Computed values

When Ge_In-Mg_In in bixbyite In2O3 [Ia-3] (charge +1, spin 1/2, on the In site with 6 O at a mean 2.18 Å and the In site with 6 O at a mean 2.19 Å, about C1 symmetry, nucleus: In with 6 O at 2.16 to 2.32 Å, 2.32 Å from the atom with the most spin) is calculated with hybrid DFT (HSE06) (remark: a lower, rearranged state exists; the isotropic part lacks core polarization), the smallest-magnitude principal value of the ¹¹⁵In hyperfine tensor is -52.7 MHz, the intermediate-magnitude principal value of the ¹¹⁵In hyperfine tensor is -54.1 MHz and the largest-magnitude principal component of the indium-115 hyperfine interaction is -59.7 MHz.

When the gas-phase dissociative electron attachment e⁻ + Y(iPr-fmd)3 → Y(iPr-fmd)2⁻ + iPr-fmd (iPr-fmd: N,N'-diisopropylformamidinato) is calculated with PBE0-D3(BJ)//ωB97X-D3(BJ) (remark: not checked against measurements; a ground state's spin is unsure), the 0 K thermochemical limit for the reaction is 5.33 eV.

When the band of the antisymmetric Si-O stretch of O bonded to C and Si (mixed with the O-C stretch of CH3 bonded to O; 2 modes per cell) at the reacting site after the step O-H* + Si(nPr)(OMe)3 → O-Si(OMe)3* + C3H8 on OH-terminated α-cristobalite SiO2(101) with 4.9 single Si-OH groups per nm² (1.6 nm² cell) is calculated with rev-vdW-DF2 (remark: not checked against measurements; the product may have lower forms), the integrated IR absorption intensity per cell, polarised along the surface normal is 24 km/mol.

When an extra Ni atom in amorphous Al2SiO5 (charge +1, mean over cells' lowest sites) is calculated with DFT (r2SCAN) (remark: a learned potential made the glass), the q_Bader(Ni) is 0.73 e and the total spin magnetic moment is 1 Bohr magnetons.